Simulation summary

Task: estimate the r2SCAN+rVV10 with HSE06 band edges result for Au in an interstitial position in wurtzite CdS (P63mc) (best-case growth conditions for incorporation, μ_Au = 0 eV with the elemental standard state as zero) (remark: a lower state may be missing; not checked against measurements).
Answer: E_form at the VBM (q = +1) 0.01 eV, E_form at the VBM (q = -1) 4.45 eV and energy of defect formation with the Fermi level at the gap centre 1.12 eV

Q: What does r2SCAN with HSE06 band edges give for Pt in an interstitial position in hafnon (HfO4Si) (remark: a lower state may be missing; spin-orbit coupling matters here, and is left out; less sure for a partly filled d or f shell; the host's gap may be too narrow)?
A: The (0/-2) thermodynamic transition level above the valence band edge is 5.05 eV, the (0/-2) thermodynamic transition level below the conduction band edge is 2.19 eV, the (-2/-4) thermodynamic transition level above the valence band edge is 6.53 eV and the (-2/-4) thermodynamic transition level below the conduction band edge is 0.72 eV.

Q: What does B3LYP-D4/C-PCM give for the intermediate in the aqueous cleavage of the Si-O bond of Si(OH)3-OGe(OH)3 (a cluster model of SiGe's oxide) by F⁻ with NH4⁺ (3 further explicit waters, etchant at 1 mol/L, its parts already together, associative path; at this point: adduct)?
A: The d(Si–O) for the bond to the leaving group is 1.736 Å, the d(Si–F) of the new bond is 1.746 Å and the angle between the newly formed bond and the leaving-group bond is 178 °.

Task: estimate the PBE0-D3(BJ)/SMD//B3LYP-D4 result for the aqueous cleavage of the Ga-O bond of Ga(OH)2(H2O)-OSn(OH)3 (a cluster model of an oxide of In, Ga, Zn or Sn, such as IGZO or ITO) by H2O2 (keeping its O-O bond) (explicit solvation by 3 further H2O, 1 mol dm⁻³ etchant, mechanism in which the metal first coordinates the new ligand) (remark: this method missed its lab check; the metal has fewer neighbors than in many solids, so may react far more easily than its film; the metal may hold too few waters; ωB97M-V's barriers on metals are below measured ones; forms with a further bridge, which can be much lower, were left out).
Answer: maximum Gibbs energy rise from the reactants or any minimum to a later transition state at 25 °C 43.9 kJ mol⁻¹ and log10 of the per-bond transition state theory rate in s⁻¹ at 25 °C in 1 M etchant 5.1

Task: estimate the PBE0-D3(BJ)//ωB97X-D3(BJ) result for the gas-phase abstraction Ir(acac)(cod) + CH3 → Ir(cyclo[CH2CH2CHCHCH2CHCHCH])(acac) + CH4 (acac: acetylacetonate, cod: 1,5-cyclooctadiene) (remark: the same calculation in ωB97M-V missed its lab check on activation energies).
Answer: activation enthalpy at 298 K relative to the separated reactants on the doublet surface 19.5 kJ mol⁻¹

Q: What does DFT-LDA give for a bilayer of HfSSe (S-Hf-Se from the bottom) on GaSe sliding from AbbA BaC to AbbA CbA stacking (sites lettered from the bottom, anions in capitals, strained to a common lattice) (remark: not checked against measurements)?
A: The in-plane lattice parameter a is 3.663 Å, the change in the electrostatic potential offset (upper vacuum plateau minus lower) is 26.0 mV, the switchable 2D polarisation (half the magnitude of the change in vertical dipole per unit area) is 0.115 pC/m, the sliding barrier out of AbbA CbA stacking is 23.23 meV per unit cell, the sliding barrier per area (out of AbbA CbA stacking) is 1.999 meV/Å² and the barrier to interlayer sliding from the AbbA BaC stacking order is 5.79 meV per unit cell.

Task: estimate the optB88-vdW on rev-vdW-DF2 geometries result for an ordered monolayer of the alkene C20H40 (Si-H* + R-CH=CH2 → Si-CH2CH2R*, R = octadecyl) on Si(110), with one H on each top Si atom (3.19 molecules per nm², 2 per cell) (remark: this kind of calculation missed its lab check; such changes were mostly too negative).
Answer: coating-induced work function change Δφ from the vacuum level shift under flat-band conditions -0.54 eV

Task: estimate the PBEsol ΔSCF on r2SCAN geometries result for Cl on O's site next to Mg on Zr's site in monoclinic ZrO2 (P21/c) (charge +3, on the O site with 3 Zr at 2.05 to 2.16 Å, atom: Cl with 2 O at 1.64 to 1.65 Å, 1 Mg at 2.44 Å and 4 Zr at 2.82 to 3.16 Å, part of the defect) (remark: such values missed their lab check, which had only other elements).
Answer: Cl 2p binding energy minus that of chlorine substituting for oxygen in charge state +1 4.18 eV

Q: What does r²SCAN give for La-site Sb in A-La2O3 (spin magnetic moments of 1 and 0 μB in charge states -1 and -2, respectively, metastable in charge state -2) (remark: one charge is never the lowest (negative U); such energies were too low in their lab check)?
A: The vertical defect-to-conduction-band transition energy, initial charge -2 is 2.26 eV.

Task: estimate the r2SCAN+rVV10 result for polar orthorhombic (Pca21) Hf0.5Zr0.5O2 with Sr on 3.12% of the cation sites and compensating vacancies on 1.56% of the O sites (clamped to the polar phase's (111) plane at -1% biaxial strain, in its own lowest orientation, one quasi-random Zr16Hf15SrO63 cell) (remark: not checked against measurements).
Answer: relative energy with respect to the ferroelectric Pca2_1 film 0.0 meV per formula unit

Task: estimate the r2SCAN+rVV10 result for an unsupported w-ZnO(10-10) film (P6_3mc, 6 cation layers) (2x1 cell, bare film, Mg-doped at 1 Zn sites, cell area 34 Å², dopants at the surface cation sites) (remark: this method missed its lab check).
Answer: Mg segregation energy relative to the central layer of the film, negative for favorable segregation -0.015 eV per Mg

Q: What does r2SCAN-D4/SMD//B3LYP-D4 give for H2O2/HF oxidation of the Si-H bond in the SiGe cluster model SiH(GeH3)2-H, in water (3 more H2O in the explicit shell, preassociated etchant at 1 mol/L, alternative to the lowest route, oxidation in one elementary step) (remark: this method missed its lab check)?
A: The maximum Gibbs energy rise from the reactants or any minimum to a later transition state at 25 °C is 114.3 kJ mol⁻¹.

Task: estimate the GGA-PBEsol result for grain boundary diffusion of Cu along the Σ7 (321)[-111] symmetric tilt boundary in fcc Rh (remark: the same calculation in r2SCAN missed its lab check).
Answer: migration barrier of the Cu_Rh–V_Rh complex in the [-111] direction 0.99 eV, migration barrier of the Cu_Rh–V_Rh complex in the [1-45] direction 0.99 eV and E_m(Cu_i) along [-111], interstitial or interstitialcy 1.80 eV

Task: estimate the r2SCAN with a full core hole result for the mean spectrum of 8 random O atoms in Ga2O3 (amorphous) (melt-quench model no. 6, without defects, 1 eV smearing, energy calibration from the experimental ZnO peak position) (remark: such values missed their lab check; a learned potential made the glass).
Answer: oxygen K-edge XAS onset (0.25 Mb cross-section threshold) 532.79 eV, E_centroid (O K-edge XAS, 528–548 eV) 538.81 eV, O K-edge XAS peak position (1st of 2 peaks) 534.8 eV and O K-edge XAS peak position (peak 2 of 2) 537.3 eV

Task: estimate the rev-vdW-DF2 result for the band of the bend of OH bonded to two Hf (the highest in wavenumber of 4 such; one mode per cell) at the reacting site after the step O-H* + MoO2Cl2 → O-MoO2Cl* + HCl on hydroxylated (001) surface of monoclinic HfO2 with 7.6 bridging OH groups per nm² (cell area 1.1 nm²) (remark: not checked against measurements; the product may have lower forms).
Answer: I_IR per cell (E ⊥ surface) 0.1 km/mol

Task: estimate the rev-vdW-DF2 on r2SCAN+rVV10 geometries result for the reaction Ge-Se + HCl → Ge-Cl + H-Se of one molecule with one Ge-Se bond in amorphous phase of GeSe2 (one bond chosen as representative, 2.36 Å long, coordination 4 Se at the attacked Ge and 2 Ge at the leaving Se, angle at that Se 102°) (remark: barely checked against measurements; a learned potential made the glass; probably about 0.2 eV too low, to judge by coupled cluster on molecules).
Answer: barrier height ΔE‡ relative to the infinitely separated molecule and glass 0.93 eV and activation energy relative to the molecule's lowest-energy state next to the bond 0.53 eV

Task: estimate the DD-PBE0 result for the N2 interstitial in amorphous Ga-Zn oxide with a cation ratio of Ga:Zn = 1:5 (for E_F at the CB minimum and a reservoir of N2 gas, at the edge of a void where it settles at charge 0 as undissociated N2, one N having zero metal coordination and its partner attached to Zn at 2.44 Å) (remark: a learned potential made the glass; not checked against measurements; without dispersion; one site in one model).
Answer: formation energy in charge state 0 1.45 eV

Q: What does r2SCAN on r2SCAN+rVV10 geometries give for a C atom (bonded to O and 2 C, and to N of the surface) of intact adsorbed hexafluoroacetylacetone (enol) on bare GaN(10-10) (coverage 1.01 per nm²) (remark: at best metastable, as a reacted form is lower)?
A: The Bader charge on C in the ground state is 0.98 e, the C Bader charge (core-hole state, incl. hole charge) is -0.09 e and the gain in QTAIM electron population of the adsorbate due to the core hole (exaggerates the charge transfer) is 0.63.

Task: estimate the GGA-PBEsol result for the solute Co on the (111) surface of Pt (Fm-3m) (unreconstructed, with the B step (close-packed, with a triangular microfacet), on the vicinal (332) surface with terraces 12.8 Å wide, one Co per 8.3 Å of step, with Co in place of a step-edge Pt atom).
Answer: atomic magnetic moment of cobalt 2.1 Bohr magnetons

Task: estimate the LDA on r2SCAN+rVV10 geometries result for a shorted capacitor of polar (Pca21) ZrO2 (001) between Mo(110) electrodes (8 cation planes thick, bcc Mo strained to fit the film, abrupt single-domain model, polarization counted from cubic fluorite, with 1/2 H added for each outermost cation at its top interface, polarized away from the top interface) (remark: not checked against measurements; includes any change in the interface's reconstruction).
Answer: change in total energy upon H addition to the stoichiometric interface, vs. H2 at 0 K, uncorrected -0.63 eV per H added

Task: estimate the rev-vdW-DF2 result for the Al(C2H5)Cl* → Al(C2H5)* + Cl* step on a η2-CuAl(001) slab with Al/Cu termination, Miller indices referred to axes b < c < a (remark: this method missed its lab check).
Answer: activation energy from the adsorbed reactant 0.52 eV

Task: estimate the r²SCAN result for titanium on Si sites in the tetragonal WSi2(110) / N-terminated TiN(111) coincidence interface (Γ = 1/0.71 atoms/nm², 4:9 interface supercell, twisted by 0.2°, TiN lattice strained 1.2% and 0.4%) (remark: not checked against measurements; an idealized interface, with no sites tried inside the TiN; the fracture surfaces are metastable).
Answer: energy of segregation to the TiN free surface created by fracture, from a substitutional site in bulk WSi2 (negative if exothermic) -2.90 eV

Task: estimate the rev-vdW-DF2//r2SCAN+rVV10 result for the etch step (*Ge)2(*SiH)Ge• + COF2(g) → (*Ge)2(*SiH)GeF + COF(g) (the dangling bond taking F from COF2) on Si0.5Ge0.5(100)-(2×1), with one H on each dimer atom (1.22 nm² cell) (remark: r2SCAN+rVV10 missed its lab check on barriers; one random arrangement of the alloy; semilocal DFT tends to lower or remove radicals' barriers).
Answer: E(TS) − E(adsorbed reactants) 1.03 eV, relative TS energy (separated reactants = 0) 0.83 eV, E(TS) − E(adsorbed products) 0.60 eV and overall barrier height (greatest energy of any state above any preceding one, desorption steps included) 1.03 eV

Task: estimate the TASK result for an In vacancy with added 2 H near the interface of amorphous HfO2 on amorphous In2O3 (3.0 Å into the amorphous In2O3 from interface 1) (remark: one site in one model; a metastable level in HSE06; the glass itself may hold the carrier; includes a wider rearrangement of the stack; the same calculation in HSE06 missed its lab check).
Answer: +3/+2 CTL referenced to the VBM of amorphous In2O3 0.83 eV, +1/0 CTL referenced to the VBM of amorphous In2O3 1.77 eV and 0/-1 CTL referenced to the VBM of amorphous In2O3 0.80 eV